Crystal	Symmetry	System	Functional	Result
TaSiAs	P4/nmm	spin-orbit: if heavy	the Boltzmann equation for a metal (r2SCAN, scaled by Ziman's formula, with PBEsol's spin-orbit correction)	electrical resistivity due to phonon scattering at 77 K in the Ziman approximation, using r2SCAN with any correction for spin-orbit interaction 8.32 micro-ohm cm
CsAlTiSiO₆	I4₁/a	temperature: 300	Boltzmann equation in PET-MAD, on a structure that the potential relaxed and DFT didn't	κC/(κP + κC) at 300 K (phonon BTE, ML potential) 73.23 %; four-phonon scattering fraction for heat-carrying phonons at 300 K (BTE, MLIP) 20.4 %; mean free path above which phonons carry half of the heat at 300 K (Boltzmann transport, machine-learned potential) 0.9 nm; 300 K lattice thermal conductivity (LTC) along a from the Peierls–Boltzmann equation using a machine-learned potential 1.09 W/mK; lattice thermal conductivity κb at 300 K from BTE calculations with an ML potential 1.09 W/mK; lattice thermal conductivity along the c axis at 300 K (BTE, MLIP) 1.12 W/mK
CdAlGe₃Si₃AsS	R3m	-	DFT-r2SCAN	net magnetic moment μ 0.00 μB/atom
Na₄Li₂GeSbS₂	I4/mmm	-	DFT-r2SCAN	difference in %R between polarizations (λ = 633 nm) 57 points
CuBO3	Pnma	-	r2SCAN+U	formation energy -1.49 eV atom⁻¹
Rh₂B (rhodium boride)	Fm3̄m	-	DFT-PBEsol	volume per atom 11.8 A^3/atom
KIn5Te6	P-3m1	-	r2SCAN+rVV10	formation energy -0.53 eV atom⁻¹
GeSi₂	R3̄m	-	r2SCAN, at 300 K with vibrations	mean atomic volume at T = 300 K (r²SCAN, lattice vibrations included) 21.02 A^3/atom
Ag₃Cu₈AuO₆ (silver copper gold oxide)	C2/m	temperature: 600, bands: hse06, doping: 19	Boltzmann transport at a constant relaxation time (r2SCAN's bands fitted to HSE06's, with spin-orbit coupling)	S (p = 10¹⁹ cm⁻³, T = 600 K, constant τ) 421 uV/K; transport effective mass at a hole density of 10¹⁹ cm⁻³ and 600 K 1.45 mₑ; p-type complexity factor Nv*K* at 600 K and p = 10¹⁹ cm⁻³ 0.9; p-type power factor maximised over carrier concentration at 600 K for a 10 fs scattering time 19.5 μW/(cm K²); maximum p-type power factor along the best axis at 600 K (τ = 10 fs) 34.6 μW/(cm K²); ratio of the maximum p-type power factor along the best axis to the worst-axis power factor at the same carrier concentration and 600 K 2.7
Li₂CuVS₄ (lithium copper vanadium sulfide)	P4̄2m	temperature: 300	Boltzmann equation in PET-MAD, on a structure that the potential relaxed and DFT didn't	average phonon thermal conductivity at 300 K from Boltzmann transport with an ML potential 5.46 W/mK; lattice thermal conductivity along the most conductive direction at 300 K from the Boltzmann transport equation with a machine-learned potential 9.98 W/mK; κL along the lowest-κ direction at 300 K (MLIP, BTE) 3.20 W/mK; κL,max/κL,min at 300 K (MLIP, BTE) 3.12; average lattice thermal conductivity without isotope scattering at 300 K from the Boltzmann transport equation with a machine-learned interatomic potential 5.50 W/mK; MLIP-BTE average phonon linewidth normalized by frequency at 300 K 2.53 %
FeZn₃ intermetallic	P6₃/mmc	(0001) surface plane	DFT-r2SCAN	vacuum work function 4.47 eV
Sc2MgAl5	P4/mmm	-	r2SCAN+rVV10	bulk modulus K 85 GPa
LaMg₂TaN₄ (lanthanum magnesium tantalum nitride)	P3₁21	temperature: 300	Boltzmann equation in PET-MAD, on a structure that the potential relaxed and DFT didn't	κC/(κP + κC) at 300 K (phonon BTE, ML potential) 15.68 %; four-phonon scattering fraction for heat-carrying phonons at 300 K (BTE, MLIP) 6.2 %; mean free path above which phonons carry half of the heat at 300 K (Boltzmann transport, machine-learned potential) 38.1 nm; 300 K lattice thermal conductivity (LTC) along a from the Peierls–Boltzmann equation using a machine-learned potential 2.51 W/mK; lattice thermal conductivity κb at 300 K from BTE calculations with an ML potential 2.51 W/mK; lattice thermal conductivity along the c axis at 300 K (BTE, MLIP) 3.08 W/mK
Bi₃Se₄ (bismuth selenide)	R3̄m	-	r2SCAN+rVV10	calculated density 7.69 g/cm^3; E_compound − E_competing phases 76 meV/atom; cohesion energy 2.98 eV atom⁻¹; density of states at the Fermi level 0.37 per eV per atom
Sr₇Y₂O₁₀ (strontium yttrium oxide)	R3̄m	-	r2SCAN+rVV10	formation energy -3.26 eV atom⁻¹
ordered Mg₀.₅Zn₀.₅Te	I4̄2d	-	DFT-HSE06	calculated direct gap Eg^dir 2.72 eV; calculated band gap with SOC 2.43 eV